Simulation summary

compound  space group  system  method  result
Pd3Ni3GeSi5  P4mm  -  SCAN  N(E) within ~0.4 eV of E<sub>F</sub> 0.283 states/eV per atom
Mo<sub>4</sub>Co<sub>2</sub>NiPt intermetallic  Pmm2, no. 25  -  SOGGA  N(E) within ~0.4 eV of E<sub>F</sub> 0.841 states/eV per atom
WVNbTaTe<sub>8</sub>  Cm, no. 8  +1.5% biaxial strain in the (100) plane  r²SCAN+rVV10  N(E) within ~0.4 eV of E<sub>F</sub> 0.420 states/eV per atom; DOS spin polarization near E<sub>F</sub> -2.30 %; maximum local spin moment 1.664 μ_B; elastic strain energy 4.515 meV atom⁻¹; direction-averaged in-plane stress σ<sub>ip</sub> (positive for tension) 1.731 GPa
Nb<sub>3</sub>Si<sub>5</sub>C<sub>8</sub>  P3m1, no. 156  at 6 GPa  TASK  N(E) within ~0.4 eV of E<sub>F</sub> 0.302 states/eV per atom